We ran r2SCAN on CsTh6Al7Ge2Si9 in No. 187 and found that its modulus of elasticity in shear is 43 GPa and its Young's modulus of elasticity is 109 GPa.
We ran r2SCAN+rVV10 on Ba2BS6 in No. 14 and found that its modulus of elasticity in shear is 14 GPa and its Young's modulus of elasticity is 36 GPa.
We ran r2SCAN on K3B6O10Br in No. 160 and found that its modulus of elasticity in shear is 37 GPa and its Young's modulus of elasticity is 92 GPa.
We ran r2SCAN+rVV10 on Hg9Zn11Se16S4 in No. 82 and found that its modulus of elasticity in shear is 21 GPa and its Young's modulus of elasticity is 58 GPa.